First-principles data

low-density non-crystalline InGaZnO4 (mass density 4.75 g/cm³), O atom (bonded to 4 Zn at 1.88 to 2.06 Å), pristine structure from quench run 1 by r2SCAN (remark: such values missed their lab check; a learned potential made the glass) -> ¹⁷O NMR quadrupolar coupling parameter C_Q -2.22 MHz, EFG tensor asymmetry 0.23
reaction AlBr* + H* → Al* + HBr* on Al-terminated γ-TiAl(110) by RPBE//rev-vdW-DF2 (remark: may include the slab's own magnetism; only an estimate, as no saddle converged; the top lies below the separated reactants or products) -> E_act vs. separately adsorbed reactants 2.38 eV
hydroxylated monoclinic ZrO2(-111) with 4.5 bridging OH nm⁻², HfCl4 adsorbed on a full inhibitor layer of ethanol (bound by EtOH + OH* → C2H5O* + H2O; 4.5 per nm²), 1.33 nm² supercell, gas pressure 10 Pa by transition-state theory on ωB97M-V//r2SCAN+rVV10 (remark: not checked against measurements; with estimated vibrations) -> lg θeq for molecular adsorption at 250 °C, with no reactions considered -8.4
trigonal yttrium oxyfluoride, C_O defect, atoms exchanged with reservoirs of the pure elements by rev-vdW-DF2 with HSE06 band edges (remark: not checked against measurements) -> defect formation energy E^f for a mid-gap Fermi level 9.58 eV, defect charge state q (EF at midgap) 1 e
amorphous In-Ga-Zn oxide (In:Ga:Zn = 5:1:3), O atom (bonded to 3 In and 1 Zn; 2.80 Å from the defect) at an O vacancy (charge 0; the missing O was bonded to 4 In; nearest metals In at 1.7 Å, In at 1.9 Å, In at 2.1 Å, In at 2.6 Å and Zn at 3.2 Å) by r2SCAN (remark: such values missed their lab check; a learned potential made the glass; it may ionize in a larger cell) -> ¹⁷O NMR quadrupolar coupling parameter C_Q 2.38 MHz, EFG tensor asymmetry 0.25
disilicon dinitride oxide (Si2ON2) (Cmc21), Ni_Si defect, best-case growth conditions for incorporation, μ_Ni = -0.02 eV and μ_Si = -1.69 eV with the elemental standard states as zero by r2SCAN with HSE06 band edges (remark: an unsure finite-size correction; not checked against measurements) -> formation energy E_f of the defect with charge -3 for a Fermi level at the top of the valence band 17.39 eV
the reaction Ir(C2H4)2(acac)(g) + 47/2 H2O2(g) → Ir(s) + 9 CO2(g) + 31 H2O(g), acac: acetylacetonate by rev-vdW-DF2 (remark: this method missed its lab check, putting depositions too far uphill) -> E_elec(products) − E_elec(reactants) -73.52 eV, ΔrG at 200 °C, pi = 1 bar for every gas -84.04 eV, ΔrG at 300 °C, pi = 1 bar for every gas -86.11 eV, ΔrG at 400 °C, pi = 1 bar for every gas -88.13 eV
NH3 on Ru(0001) in the presence of preadsorbed acac (1.9 ligands/nm²), 1.59 nm² cell, acac: acetylacetonate by optB88-vdW//rev-vdW-DF2 (remark: the same calculation in rev-vdW-DF2 missed its lab check on clean surfaces; the clean surface's cell may differ in width) -> adsorption energy difference from the bare surface (positive if weaker) -0.44 eV